We ran HSE06 on the (10-10) TiPdIn surface (No. 189) (4.4 Å thick film) and found that its theoretical energy band gap is 0.00 eV. When the (110) MnPdGa2 surface (No. 123) (7.9 Å thick film) is calculated with HSE12s, the theoretical energy band gap is 0.00 eV. When the (001) RhBiSe surface (No. 198) (9.4 Å thick film) is calculated with HSE06, the theoretical energy band gap is 0.31 eV. When RbTlS (No. 156) is calculated with r2SCAN+D3(BJ)-ATM, the theoretical energy band gap is 1.88 eV. When the (100) Mn2Sn3O8 surface (No. 12) (10.0 Å thick film) is calculated with r2SCAN, the theoretical energy band gap is 0.86 eV. We ran HSE06 on the (001) Ta5WMo6 surface (No. 71) (13.5 Å thick film) and found that its theoretical energy band gap is 0.00 eV. We ran PBEsol on the (100) surface of Cs2PdI2Cl4 (I4/mmm) (12.1 Å film) and found that its theoretical energy band gap is 0.65 eV. We ran HSE06 on the (001) Sc5S2 surface (No. 15) (12.4 Å thick film) and found that its theoretical energy band gap is 0.00 eV. We ran GW (G0W0@HSE06) on SrV2O6 (C2/m) and found that its theoretical energy band gap is 4.54 eV. When the (110) Ba2HoNbO6 surface (No. 225) (5.9 Å thick film) is calculated with r2SCAN, the theoretical energy band gap is 2.58 eV. We ran HSE06 on Hg2ZnCd3S2Se4 (No. 1) and found that its theoretical energy band gap is 1.14 eV. When the (100) LaPd4Sn2 surface (No. 136) (4.0 Å thick film) is calculated with HSE06, the theoretical energy band gap is 0.00 eV.